[DD-PBE0 on HSE06 geometries] monoclinic HfO2 (space group P21/c), C on O's site next to interstitial Li, charge 0, spin 1/2, on the O site with 4 Hf at a mean 2.20 Å, about C1 symmetry, nucleus: O with 3 Hf at 2.07 to 2.17 Å and 1 Li at 2.08 Å, 2.79 Å from the atom with the most spin: isotropic part of the ¹⁷O hyperfine tensor = -8.29 MHz, ¹⁷O anisotropic HFCC A_aniso (A∥ = A_iso + 2A_aniso) = -3.14 MHz, ¹⁷O nuclear quadrupole coupling e²Qq/h = 1.28 MHz, Voronoi atomic spin population ρ = 0.020 electrons
[PBEsol on HSE06 geometries] HZO (HfZrO4) (space group Pc, monoclinic), V_O-Y_Zr associate, polar orthorhombic phase, Hf and Zr in alternate (001) planes, charge +2, spin 1/2, on the O site with 1 Hf and 2 Zr at a mean 2.11 Å, about C1 symmetry, nucleus: O with 1 Zr at 2.13 Å, 2 Hf at 2.18 Å and 1 Y at 2.79 Å, 2.62 Å from the atom with the most spin: isotropic part of the ¹⁷O hyperfine tensor = -6.56 MHz, ¹⁷O anisotropic HFCC A_aniso (A∥ = A_iso + 2A_aniso) = -7.92 MHz, ¹⁷O nuclear quadrupole coupling e²Qq/h = -1.49 MHz, Voronoi atomic spin population ρ = 0.050 electrons